Simulation summary

| Crystal | Case | Functional | Remark | Energy of the highest occupied state of the initial slab, referenced to vacuum [eV] | Vacuum-aligned LUMO level of the starting slab [eV] |
|---|---|---|---|---|---|
| bare (100) surface of Si0.5Ge0.5, p(2×2) reconstructed with tilted dimers | etch step SF4(g) → F (on 1 Si) + SF3 (on 1 Ge) (SF4 breaking its S-F bond), 1.22 nm² cell | r²SCAN+rVV10 | its k-points omit Γ, so the gap may be too wide; one random arrangement of the alloy | -5.29 | -4.72 |